Task: estimate the RPBE//rev-vdW-DF2 result for CH₃N(CH)CH₃(a) → CH₃N(CH)CH₂(a) + H(a) on RuAl(110)-Al/Ru.
Answer: activation barrier from the adsorbed reactant 0.54 eV

Task: estimate the RPBE//rev-vdW-DF2 result for the reaction cyclo[CH(O)CHCHCHCH]* → (Cp)* + O* on Pt(111).
Answer: activation barrier from the adsorbed reactant 1.24 eV

Task: estimate the r2SCAN+rVV10//rev-vdW-DF2 result for CH₃CH₂OH* → CH₃CH₂O* + H* on Ru(0001) precovered with 5.9 Cl/nm² (1.02 nm² cell) (remark: the same calculation in rev-vdW-DF2 missed its lab check on clean surfaces' barriers).
Answer: activation barrier from the adsorbed reactant 1.06 eV, reverse activation barrier from the separately adsorbed products 1.07 eV and energy of the transition state less that on the clean surface, both relative to the gas 0.15 eV

Q: What does r2SCAN+rVV10//rev-vdW-DF2 give for the surface reaction IrF₆* → IrF₅* + F* over IrSi(011), Si-terminated, axes b < a < c, with a preadsorbed Si density of 7.6 per nm² (1.57 nm² cell) (remark: the same calculation in rev-vdW-DF2 missed its lab check on clean surfaces' barriers; the surface itself rearranges; an adsorbed state may be short-lived; it may split as it lands; further bonds break past the saddle)?
A: The activation barrier from the adsorbed reactant is 0.16 eV.

Task: estimate the optB88-vdW//rev-vdW-DF2 result for Si₂Cl₆ decomposition (Si₂Cl₆* → 2 SiCl₃*) on Si-terminated (111) C54-TiSi₂ predosed with 3.7 CH₃CH(CH₃)O per nm² (1.36 nm² cell) (remark: the same calculation in rev-vdW-DF2 missed its lab check on clean surfaces' barriers; the surface itself rearranges; the barrier may be too high, as the path starts above the reactants' lowest state; the layer rearranges into a higher form than its reference, and a lower one may exist; only an estimate, as no saddle converged).
Answer: activation barrier from the adsorbed reactant 1.81 eV

Task: estimate the rev-vdW-DF2 result for the reaction SiHCl3* → SiCl3* + H* on Si-terminated MnP-type RhSi(011) (axes b < a < c) precovered with 3.8 CH2CHCH2 per nm² (1.58 nm² cell) (remark: this method missed its lab check on clean surfaces' barriers; the layer has a lower arrangement that the search missed; the layer rearranges into a higher form than its reference, and a lower one may exist; further bonds break past the saddle).
Answer: activation barrier from the adsorbed reactant 0.55 eV

Q: What does RPBE//rev-vdW-DF2 give for the reaction CH3OH* → CH3O* + H* on Rh(111) precovered with 1.9 (EtCp) per nm² (1.57 nm² cell)?
A: The activation barrier from the adsorbed reactant is 1.10 eV and the reverse activation barrier from the separately adsorbed products is 0.67 eV.

Task: estimate the r2SCAN+rVV10//rev-vdW-DF2 result for the reaction MoHCp2* → MoH(Cp)* + (Cp)* on Mo(111) (remark: the same calculation in rev-vdW-DF2 missed its lab check; an adsorbate's ring lies on the surface, and has nearly left its metal).
Answer: activation barrier from the adsorbed reactant 0.35 eV

Task: estimate the RPBE//rev-vdW-DF2 result for the reaction SiCl3OC(CH3)(CHC(CH3)(O))* → SiCl2OC(CH3)(CHC(CH3)(O))* + Cl* on Sc/Si-terminated ScSi(010) (axes c < a < b) (remark: a lower, chelated state may have been missed; it probably has a faster way to split).
Answer: activation barrier from the adsorbed reactant 0.12 eV

Q: What does rev-vdW-DF2 give for the reaction Ti(N(CH3)2)2Cl2* → Ti(CH3NCH2)(N(CH3)2)Cl2* + H* on Al-terminated Al3Ti(110) precovered with 7.1 CH3 per nm² (1.4 nm² cell) (remark: this method missed its lab check on clean surfaces' barriers; an adsorbed state may be short-lived; the layer has a lower arrangement that the search missed; the program warned about an electronic state; the search may have missed a lower arrangement of the layer; the layer is metastable)?
A: The activation barrier from the adsorbed reactant is 1.87 eV.

Q: What does r2SCAN+rVV10//rev-vdW-DF2 give for the reaction NiCpN* → Ni(Cp)* + N* on Al-terminated NiAl(100) (remark: the same calculation in rev-vdW-DF2 missed its lab check)?
A: The activation barrier from the adsorbed reactant is 0.48 eV.

Task: estimate the RPBE//rev-vdW-DF2 result for the reaction SiH2I2* → SiH2I* + I* on Si-terminated PtSi(011) (axes b < a < c) precovered with 4.4 PF3 per nm² (1.58 nm² cell) (remark: the layer has a lower arrangement that the search missed; the surface itself rearranges; the layer rearranges into a higher form than its reference, and a lower one may exist; the search may have missed a lower arrangement of the layer; the reactant is unbound in this method, so this means little).
Answer: activation barrier from the adsorbed reactant 1.54 eV

Task: estimate the optB88-vdW//rev-vdW-DF2 result for NbCl₅* → NbCl₄* + Cl* on H-precovered, Si-terminated NbSi₂(101̄2) (9.8 H/nm²) (1.53 nm² cell) (remark: the same calculation in rev-vdW-DF2 missed its lab check on clean surfaces' barriers; the surface itself rearranges; the layer rearranges into a higher form than its reference, and a lower one may exist).
Answer: activation barrier from the adsorbed reactant 0.23 eV, energy of the transition state relative to the gas-phase reactant -1.23 eV and energy of the transition state less that on the clean surface, both relative to the gas 0.95 eV

Q: What does RPBE//rev-vdW-DF2 give for the elementary step CH₃CNCH₂* → CH₃CN* + CH₂* over (Ni,Si)-terminated NiSi(010) indexed with b < a < c?
A: The activation barrier from the adsorbed reactant is 1.01 eV.

Q: What does r2SCAN+rVV10//rev-vdW-DF2 give for the reaction CN* → C* + N* on Si-terminated HfSi(210) (axes b < c < a) (remark: the same calculation in rev-vdW-DF2 missed its lab check; the surface itself rearranges)?
A: The activation barrier from the adsorbed reactant is 0.99 eV.

Task: estimate the r2SCAN+rVV10//rev-vdW-DF2 result for the splitting of surface-bound WOF₄ into adsorbed WOF₃ and one fluorine adatom on the silicon-terminated (112) face of tetragonal WSi₂ precovered with 6.4 chlorine atoms per square nanometer (1.24 nm² cell) (remark: the same calculation in rev-vdW-DF2 missed its lab check on clean surfaces' barriers; the surface itself rearranges; the layer has a lower arrangement that the search missed; may include a further rebuilding of the surface).
Answer: activation barrier from the adsorbed reactant 0.78 eV